PBEsol run on zinc-blende-type AlN alloyed with La at a cation fraction of 8.33%, fully relaxed, single Al44La4N48 SQS (remark: not checked against measurements) finished: energy relative to the wurtzite phase = 50.7 meV per formula unit
LAK on r²SCAN geometries run on amorphous In-Ga-Zn oxide (In:Ga:Zn = 1:1:4), Zn atom (bonded to 5 O; 3.96 Å from the defect) at interstitial H (charge +1; as a hydroxyl; nearest metals In at 2.5 Å, Zn at 2.5 Å, Zn at 2.5 Å, Zn at 2.7 Å and In at 2.8 Å) (remark: such values missed their lab check; a learned potential made the glass; includes a lasting rearrangement of the glass) finished: nuclear quadrupole coupling constant C_Q of ⁶⁷Zn = 16.0 MHz
ωB97X-D3(BJ) run on gaseous TeF3⁺, singlet, cation of: tellurium trifluoride finished: Hirshfeld atomic charge of Te = 1.24 e, partial charge per F atom (Hirshfeld) = -0.08 e
ωB97X-D3(BJ) run on gaseous AsClBr2⁻, doublet, anion of: dibromochloroarsine finished: Hirshfeld atomic charge of As = 0.14 e, Hirshfeld atomic charge of Cl = -0.20 e, partial charge per Br atom (Hirshfeld) = -0.47 e, Hirshfeld spin population on the As atom = 0.79, Hirshfeld spin population on the Cl atom = 0.09, Hirshfeld spin on each Br = 0.06
r²SCAN+rVV10 run on Hf(OMe)4 adsorbed on amorphous Si3N4 with 4.3 NH2 and 4.3 NH per nm², adsorbed as the whole molecule, 0.86 per square nanometre (remark: not checked against measurements; one small patch, and a learned potential made the glass; counts from the monomer, though the vapour can be largely dimers; the surface is metastable, as it has a lower form) finished: Ead (negative values indicate attraction to the surface) = -2.27 eV
RPBE-D3//r²SCAN+rVV10 run on SiCl4 on an initially clean (100) surface of MgO, adsorbed as the whole molecule, 0.71 per square nanometre (remark: not checked against measurements; a bond of the surface opens) finished: Ead (negative values indicate attraction to the surface) = -1.39 eV
HSE06 + Boltzmann transport with a constant relaxation time run on tetragonal Mo5As4 in No. 87, structure optimized with r2SCAN (remark: the same calculation in r2SCAN missed its lab check on Hall coefficients for a constant mean free path; a component's sign depends on the scattering that is assumed; so anisotropic that a polycrystal's value can lie far from the mean) finished: initial slope dρ_H/dB of the ordinary Hall resistivity for B ∥ a at 295 K (negative if electron-like) = -4.22 ×10⁻¹⁰ m³/C, initial slope dρ_H/dB of the ordinary Hall resistivity at 295 K for B ∥ c (negative if electron-like) = 0.431 ×10⁻¹⁰ m³/C, ordinary Hall coefficient R0 in the weak-field limit at 295 K, averaged over directions (negative for electron-like carriers) = -2.67 ×10⁻¹⁰ m³/C
transition-state theory on r²SCAN+rVV10 run on single tungsten adatom on Cu(111) whose surface layer is a quarter In (remark: not checked against measurements; the adatom is metastable, as it's lower once it enters or rearranges the surface; functionals disagree on its spin; the added element's arrangement is assumed; the prefactor is assumed, and may be tenfold off) finished: adatom-surface atom exchange rate per path at 25 °C = 0.064 s⁻¹, adatom-surface atom exchange rate per path at 100 °C = 32 s⁻¹, adatom-surface atom exchange rate per path at 250 °C = 39000 s⁻¹, adatom-surface atom exchange rate per path at 400 °C = 2e+06 s⁻¹
r2SCAN run on Σ9 (114)[1-10] STGB in fcc Ag (remark: not checked against measurements) finished: Griffith work of fracture of the perfect crystal on the boundary planes = 2.15 J/m^2
r²SCAN+rVV10 run on AlN(10-10) fully covered with Al–NH2 and N–H groups (one adsorbate per top-layer Al or N), band of the Mo-N stretch of NH bonded to Al and Mo (mixed with the Al-N stretch of NH bonded to Al and Mo; bend of NH bonded to Al and Mo; one mode per cell) at the reacting site after the step N-H* + MoO2Cl2 → N-MoO2Cl* + HCl, in-plane cell area of 0.9 nm² (remark: the product may have lower forms) finished: ν̃_harm = 811 cm^-1
r²SCAN-D4/SMD//B3LYP-D4 run on Zn-O bond-breaking reaction between HCl and Zn(OH)(H2O)2-OZn(OH)(H2O)2 in water (model cluster for oxides of In, Ga, Zn or Sn, including IGZO and ITO), with 3 extra waters treated explicitly, 1 mol L⁻¹ preassembled etchant, metal first coordinates the incoming group (remark: this method missed its lab check; the change with temperature is unreliable; the metal has fewer neighbors than in many solids, so may react far more easily than its film; the metal may hold too few waters; ωB97M-V's barriers on metals are below measured ones; forms with a further bridge, which can be much lower, were left out) finished: log10 of the Eyring rate constant per bond (s⁻¹) at 80 °C and 1 M preassociated etchant = 6.5
r²SCAN-D4//ωB97X-D3(BJ) run on ligand exchange between TaF5 and SiH3N(CH3)2 to give Ta(N(CH3)2)F4 and SiH3F in the gas phase (remark: not checked against measurements) finished: Δ‡H at 298 K (singlet PES, referenced to separated reactants) = -24.4 kJ mol⁻¹